First-principles data

vdW-DF3-opt2 run on ordered Sn0.5Ge0.5O [P-1, #2] finished: enthalpy of formation = -1.37 eV/atom
r²SCAN+rVV10 run on PbHfF8 [Cmmm] finished: crystallographic density D_x = 6.63 g/cc, energy above the convex hull of competing phases = 90 meV atom⁻¹, cohesive energy E_c = 4.71 eV/atom
r2SCAN run on LaSi [Cmcm], (010) surface finished: vacuum work function = 2.22 eV
r2SCAN run on Ni4PbSn [I4/mmm, #139], (001) surface finished: γ_surf = 0.20 J/m^2
r²SCAN+rVV10 run on RbTl2F3 [C2/c, #15], (010) surface finished: γ_surf = 0.14 J/m^2
RPBE run on YPt3B [P4mm], (001) surface finished: DFT-RPBE adsorption energy E_ads of H = -0.07 eV, CH3 adsorption energy using the revised PBE functional of Hammer, Hansen and Nørskov = 0.81 eV, E_ads(H) − E_ads(CH3) (RPBE) = -0.88 eV
r2SCAN run on ordered CaZr0.5Ti0.5O3 [R3, #146] finished: computed minimum direct energy gap = 3.84 eV
r²SCAN+rVV10 run on Ba2CdB6O12 [R-3, #148], (01-15) surface finished: VBM depth below vacuum = 5.84 eV
HSE06 run on NaErCl4 [P2/c, #13] (remark: 4f levels left out) finished: computed E_g = 6.33 eV
PBEsol run on Ag3ICl2 [Cmcm] finished: crystallographic density D_x = 6.35 g/cc
r²SCAN+rVV10 run on CrMoO6 [C2] finished: volume = 14.8 Å^3/atom
r2SCAN run on BaLa2Cu2O6 [I4/mmm, #139], native oxygen interstitial finished: E_b of one added O atom = 1.39 eV, partial atomic volume of a single added O atom = 3.6 Å^3, net cell magnetic moment change ΔM for one added O atom = 0.00 μB, abs(ΔV) for one added O atom = 3.6 Å^3
r²SCAN+rVV10 run on CdBr [I4/mmm, #139] finished: enthalpy of formation = -0.66 eV/atom
Our DFT code (PBEsol) run on Si: silicon with 1 C added and 3 Si removed, in charge state −2, structure 21445f finished: energy difference ΔE with respect to the starting configuration = 0.12 eV
VASP (PBEsol) run on magnesium-doped GaP with a dopant concentration of 10^15.4 cm⁻³, annealed at 500 °C after growth at 700 °C, an anion share of 0.2 and a hydrogen partial pressure of 10^−2 bar (remark: in holes, at the solubility limit) finished: log₁₀(doping limit/cm⁻³) = 18.08
r²SCAN+rVV10 run on NP-LaPdSn finished: volume = 24.2 Å^3/atom
PBE run on KCu4Se3 [P4/mmm] finished: volume = 20.1 Å^3/atom
r2SCAN run on calcium magnesium silicide [P4/nmm, #129] finished: crystallographic density D_x = 2.20 g/cc, cohesive energy E_c = 3.30 eV/atom
r2SCAN run on Ti3B6H [P31m, #157] finished: volume = 7.9 Å^3/atom
r²SCAN+rVV10 run on BiCuO2 [P2_1/m, #11] finished: volume = 15.8 Å^3/atom
r2SCAN run on KLuBr4 [P2/c, #13] finished: volume = 36.7 Å^3/atom
r2SCAN run on sodium tetrathioarsenate [P-42_1c, #114] finished: crystallographic density D_x = 2.56 g/cc, energy above the convex hull of competing phases = -31 meV atom⁻¹, cohesive energy E_c = 3.17 eV/atom
r2SCAN run on monoclinic RbTaO3 [C2/m] finished: enthalpy of formation = -2.85 eV/atom
PET-MAD run on YIrSn [P-62m], (11-21) surface finished: MLIP molecular adsorption energy of CH4 (MLIP-relaxed structures) = -0.36 eV, MLIP energy of adjacent coadsorbed CH4 fragments (MLIP-relaxed structures) = -0.35 eV